{"formula": "Sb3AsP12", "sg": "R3m", "xc": "rev-vdW-DF2", "E_f [eV per atom]": 0.15}
{"formula": "InGa₇TeSe₇", "sg": "#156", "case": "neutral Se vacancy (site 6 of 7), 48-atom cell, μi = μi(pure element)", "xc": "MACE-MPA-0+D3(BJ) (machine-learned potential)", "remark": "doubtful", "defect formation energy [eV]": 2.95}
{"formula": "Ba₂CdAsBi", "sg": "#36", "xc": "DFT-PBEsol", "remark": "without LO-TO splitting", "highest Γ-point phonon frequency [cm^-1]": 151}
{"formula": "TiMnPtAl(110) surface", "sg": "#216", "case": "4.2 Å slab", "xc": "PBEsol+SOC", "remark": "doubtful", "magnetization M [μ_B/atom]": 0.50}
{"formula": "Ti8N4O", "sg": "P-4m2", "case": "neutral Ti vacancy (next to 3 N), 26-atom cell", "xc": "DFT-r2SCAN", "average nearest-neighbor outward relaxation at the defect site [angstrom]": 0.024, "maximum displacement of a host atom from its unrelaxed position [angstrom]": 0.180}
{"formula": "Al₂SbBi", "case": "(110)-oriented film, around 9 angstroms thick, outermost bismuth swapped out for phosphorus", "xc": "DFT-PBEsol", "average nearest-neighbor distance ⟨dNN⟩ [angstrom]": 2.524, "thickness d from the bottommost to the topmost atom [angstrom]": 7.030, "nearest-neighbor distance between a substituted site and the rest of the film [angstrom]": 2.358}
{"formula": "YScAs", "sg": "P4/nmm", "case": "(101) surface, 10.8 Å film", "xc": "r2SCAN+SOC", "work function Φ [eV]": 2.85}
{"formula": "BaPt4Si4", "sg": "I4/m", "case": "(100) surface, 16.9 Å film", "xc": "DFT (LDA)", "DOS near EF (about ±0.2 eV) [states/eV per atom]": 0.344}
{"formula": "KLiZnO₂", "sg": "#12", "case": "Fe incorporated on the Zn sublattice, 1/6 substitution", "xc": "r2SCAN+rVV10", "M_tot per cell [μB]": 4, "maximum local spin moment [μB]": 3.258}
{"formula": "Sn₄SbAs₂", "sg": "#121", "case": "Cd incorporated on the Sb sublattice, 1/5 substitution", "xc": "mBEEF", "DOS near EF (about ±0.4 eV) [states/eV per atom]": 0.288}
{"formula": "Pb4CdSTe4", "sg": "C2/m", "case": "neutral Pb vacancy (next to 6 Te), 30-atom cell", "xc": "DFT-r2SCAN", "remark": "doubtful: the moment doesn't fit the electron count, so bands are partly filled on this k-mesh", "computed widest band gap in the vicinity of the Fermi level [eV]": 0.935, "computed E_LUMO − E_HOMO [eV]": 0.000}
{"formula": "matlockite-type GdOCl(100) surface", "case": "5.8 Å slab", "xc": "PBEsol+SOC", "E_vac − E_VBM [eV]": 5.48}